Calculated properties

one sulfur atom introduced into the amorphous Ti35Al15N50 structure, in one cell, at the most stable site, with nearby atoms Al 2.33, Ti 2.46, Ti 2.50, Ti 2.55, Ti 2.57, Ti 2.69 Å away, without zero-point energy
functional: r2SCAN
remark: not checked against measurements; a most stable site has a host atom moved to another place, and a lower one may have been missed; a learned potential made the glass
solution energy at the most stable site (per atom, from triplet S2 gas): -2.03 eV

one carbon atom introduced into the amorphous Ti47N33O20 structure, single cell, most stable site, Ti neighbors at 2.04, 2.11, 2.12, 2.18, 2.21, 2.24 Å, ZPE not included
functional: RPBE on rescaled r²SCAN geometries
remark: not checked against measurements; a most stable site has a host atom moved to another place, and a lower one may have been missed; a learned potential made the glass
solution energy at the most stable site (per atom, from diamond): -0.87 eV

an extra Cl atom in amorphous W4N, in one cell, at the most stable site, with nearby atoms W 2.38, W 2.38, W 2.55, W 2.57, N 2.64, N 2.68, N 2.69, N 2.70 Å away, without zero-point energy
functional: RPBE on rescaled r²SCAN geometries
remark: not checked against measurements; a learned potential made the glass
solution energy at the most stable site (per atom, from Cl2 gas): 0.93 eV

one nitrogen atom introduced into the amorphous Ta50N32O18 structure, one simulated sample, most stable site, local environment of Ta at 2.06, 2.11, 2.14 and 2.20 Å, neglecting zero-point motion
functional: RPBE on rescaled r²SCAN geometries
remark: not checked against measurements; a cell of the glass isn't fully settled; a most stable site has a host atom moved to another place, and a lower one may have been missed; a learned potential made the glass
solution energy at the most stable site (per atom, from N2 gas): -1.79 eV

one boron atom introduced into the amorphous TiN structure, avg. over cells, w/o ZPE
functional: RPBE on rescaled r²SCAN geometries
remark: not checked against measurements; the glass itself settled at a site, which makes this unsure; a most stable site has a host atom moved to another place, and a lower one may have been missed; a learned potential made the glass
solution energy at the most stable site (per atom, from α-rhombohedral B): -0.10 eV

one chlorine atom introduced into the amorphous Ir45Ta55 structure, avg. over cells, w/o ZPE
functional: RPBE on rescaled r²SCAN geometries
remark: not checked against measurements; the glass itself settled at a site, which makes this unsure; a most stable site has a host atom moved to another place, and a lower one may have been missed; a site's energy may be too low, if the glass itself settled; a learned potential made the glass
solution energy at the most stable site (per atom, from Cl2 gas): 1.17 eV